DFT results

Q: What does r2SCAN+rVV10 give for Sr2Ge2Bi (Cmmm)?
A: The Im ε_inter at ħω = 0.5 eV is 24, the Im ε_inter at ħω = 0.75 eV is 20, the Im ε_inter at ħω = 1 eV is 17, the Im ε_inter at ħω = 1.25 eV is 14, the Im ε_inter at ħω = 1.5 eV is 13 and the Im ε_inter at ħω = 2 eV is 13.

Q: What does r²SCAN give for Ba3Ir2Si4 (C2/m)?
A: The Im ε_inter at ħω = 0.5 eV is 58, the Im ε_inter at ħω = 0.75 eV is 32, the Im ε_inter at ħω = 1 eV is 22, the Im ε_inter at ħω = 1.25 eV is 14, the Im ε_inter at ħω = 1.5 eV is 12 and the Im ε_inter at ħω = 2 eV is 7.6.